DFT results

Calculations on a NbN/InGaP2(001) stack with r2SCAN yield an areal energy density of the interface of 1.19 J m⁻². Calculations on an YAu/Ga2AsSb(001) stack with r2SCAN yield an areal energy density of the interface of -0.61 J m⁻². Calculations on ErGa2 on β-Ga2O3(-201) with r2SCAN yield an areal energy density of the interface of -1.17 J m⁻². Calculations on a ZrCo/ZnO(0001) stack with r2SCAN yield an areal energy density of the interface of -2.89 J m⁻². With r2SCAN, we obtain for a Cd/AlGaAs2(110) stack an areal energy density of the interface of 0.64 J m⁻². Calculations on V on Ga2AsP(001) with r2SCAN yield an areal energy density of the interface of -0.07 J m⁻². Calculations on an Yb3Ge5/Ge(001) stack with r2SCAN yield an areal energy density of the interface of 0.61 J m⁻². Calculations on a CrSi/β-Ga2O3(100) stack with r2SCAN yield an areal energy density of the interface of 0.13 J m⁻². Calculations on NbN on Cd2SeTe(001) with r2SCAN yield an areal energy density of the interface of 0.89 J m⁻². With r2SCAN, we obtain for a Tm/3C-SiC(001) stack an areal energy density of the interface of 0.76 J m⁻². With r2SCAN, we obtain for a CuTe/GaN(0001) stack an areal energy density of the interface of 1.22 J m⁻². Calculations on Yb on GaSb(110) with r2SCAN yield an areal energy density of the interface of -3.05 J m⁻². Calculations on a TaN/O-terminated diamond(110) stack with r2SCAN yield an areal energy density of the interface of -3.77 J m⁻². With r2SCAN, we obtain for an ErGa2/GaN(000-1) stack an areal energy density of the interface of 1.08 J m⁻². With r2SCAN, we obtain for a C49-TiSi2/In2AsP(110) stack an areal energy density of the interface of 0.43 J m⁻². With r2SCAN, we obtain for a MoAl5/AlGaN2(000-1) stack an areal energy density of the interface of 0.29 J m⁻².